r2SCAN ΔSCF on r2SCAN+rVV10 geometries predicts that a surface Hf atom (bonded to 6 O, and to F of the adsorbate; 1.0 Å below the adsorbate-free surface's top heavy atom; one of 3 alike) beside reacted NF3 (split into NO (with O from the slab, with no bond to the surface) and 3 × F (on Hf)) on bare monoclinic HfO2(-111) (coverage 0.76 per nm²) (remark: its lab check passed, but had no case like this; other products may be lower; less sure for a transition metal in a compound) has a hafnium 4f7/2 core-electron binding energy shift (ΔCEBE) from the same level in the substrate of 0.17 eV, a Hf 4f7/2 XPS shift due to initial-state effects, measured from the substrate's own peak of 0.00 eV and a final-state contribution to the Hf 4f7/2 core-level shift relative to the substrate peak of 0.17 eV.